Computed values

compound  space group  system  functional  remark  result  experiment
HgLu2S4  Fd-3m, cubic  -  SevenNet-l3i5 (machine-learned potential)  -  ΔH_f -1.53 eV per atom  -
Ti6TaNbSi8  Cmmm  -  PET-OMAD-S (machine-learned potential)  -  bulk modulus B 141 GPa  -
GeBi2Te4  R-3m  sheet, 2 layers  HSE06  -  calculated E_g 0.98 eV  bulk GeBi2Te4 (R-3m): band gap 0.18 eV
C6GeSi6Sn  Cm, monoclinic  neutral C-on-Si antisite (site 2 of 6), 42-atom cell, from the pure elements  r²SCAN  -  E_form 3.03 eV  -
HfO8Zr3(001) surface  Immm, orthorhombic  3.5 Å film  AM05  doubtful: it includes the strain energy of another functional's geometry  surface energy per unit area 1.90 J m-2  -
InGaNAs  R3m  -  LDA  -  lattice parameter a 3.589 Å; c-axis length 19.58 Å; ρ_calc 6.237 g/cm³; average nearest-neighbor distance 2.217 Å; smallest interatomic separation 2.122 Å  -
NaTl  Fd-3m  (001) surface, 13.4 Å film  PBEsol  doubtful: it includes the strain energy of another functional's geometry  surface energy per unit area 0.44 J m-2  -
Cd2SSe  Cm, monoclinic  neutral S self-interstitial, 36-atom cell, from the pure elements  r²SCAN  -  E_form 1.21 eV  -
Li2Nb2N3F3  C2  -  LDA  -  average electron effective mass 1.40 m₀  -
PdS3Se3Ta2  -  sheet  r²SCAN  -  density of electronic states g(E) within roughly 0.4 eV on either side of the Fermi level 0.138 states/eV per atom  -
zincblende GeSi(110) surface  F-43m, cubic  7.9 Å film, hydrogen-capped  WC  -  surface energy referenced to the bulk and molecular H2 0.277 J m-2  -
FeSbS  P21/c  (010) surface, 5.8 Å film  PBEsol  doubtful  ionization energy 4.87 eV  -
Heusler TiFe2Sn  Fm-3m  (110) surface, 4.2 Å film  r²SCAN  doubtful  density of electronic states g(E) within roughly 0.2 eV on either side of the Fermi level 1.315 states/eV per atom  -
CuPt-type AlInP2  -  substitutional Mg impurity at the Al site, 1 in 7  PBEsol  -  lattice parameter a 4.013 Å; c-axis length 19.81 Å; ⟨d⟩ from the doped site to its 4 NNs 2.526 Å; per-atom volume change ΔV/V_0 0.934 %  -
1T-HfS2  P-3m1, trigonal  sheet, 3 layers  HSE06@PBE  -  ionization energy 6.86 eV  -
Ag2AlCu2(110) surface  I4mm, tetragonal  8.4 Å film  PBE+D4  -  work function φ 4.57 eV  -
CdHgSSe(11-20) surface  R3m, rhombohedral  4.2 Å film  LDA  -  surface energy per unit area 0.39 J m-2  -
Al2AsP  Pm, monoclinic  -  PBE  -  volume per atom 22.1 A^3/atom  -
InS  -  sheet  LDA  -  EA 5.03 eV  -
CHf3N2  P-3m1, trigonal  substitutional S impurity at the N site, 1 in 8  r²SCAN  -  lattice parameter a 3.264 Å; c-axis length 7.988 Å; ⟨d⟩ from the doped site to its 6 NNs 2.470 Å; per-atom volume change ΔV/V_0 3.909 %  -
C3Si2Sn  Imm2, orthorhombic  sheet, 1 layer  LDA  -  density of electronic states g(E) within roughly 0.2 eV on either side of the Fermi level 0.195 states/eV per atom  -
Nb2SC MAX phase  P63/mmc  -  PBEsol  -  volume per atom 13.3 A^3/atom  -
GeSiW  Cmmm, orthorhombic  -  PET-MAD-S 1.6 (machine-learned potential)  -  bulk modulus B 190 GPa  -
hexagonal CdS(11-20) surface  -  4.2 Å film  r²SCAN  -  surface energy per unit area 0.38 J m-2  -